* Fe2CoPdNi2 (C2/m), (100)-oriented surface, 7.5 Å thick layer: EAM (force field) E_surf 1.81 J/m2
* Bi2CuO4 (P4/ncc), Mo substituting for Bi, 1 in 8: BEEF-vdW (remark: not the ground state) cell spin magnetic moment 0.999 μB, maximum spin magnetic moment on a single atom 0.331 μB